{"compound": "C6H6Cl2CuN4", "space_group": "P21", "method": "r²SCAN+rVV10 shifted to the HSE06 gap", "refractive index n (λ → ∞)": 1.84, "optical dielectric constant": 3.39, "real refractive index (589 nm)": 1.90, "double refraction at long wavelengths": 0.241, "refractive-index anisotropy at 589 nm": 0.278, "Abbe value": 18}